Formula  Case  Method  Remark  Result
melt-quenched amorphous InGaZnO4 (quench rate 270 K/ps)  O atom (bonded to 2 In and 1 Zn; 2.71 Å from the defect) at an O vacancy holding one H (charge +1; as H on metal; the missing O was bonded to 1 Ga and 3 Zn; nearest metals Ga at 1.8 Å, Zn at 2.1 Å, Zn at 2.3 Å, Zn at 2.8 Å and Zn at 2.9 Å)  LAK on r2SCAN geometries  such values missed their lab check; a learned potential made the glass  ¹⁷O quadrupolar coupling constant C_Q 3.89 MHz
amorphous InGaZnO_x (In/Ga/Zn molar ratio 2/1/3)  O atom (bonded to 2 In and 2 Zn; to 1 In and 2 Zn without the defect; 3.39 Å from the defect) at interstitial H (charge +1; as a hydroxyl; nearest metals Zn at 2.3 Å, Zn at 2.3 Å, Zn at 2.7 Å, Zn at 2.7 Å and Ga at 2.8 Å)  DFT-r2SCAN  such values missed their lab check; a learned potential made the glass  ¹⁷O quadrupolar coupling constant C_Q -1.99 MHz; quadrupolar asymmetry parameter ηQ 0.44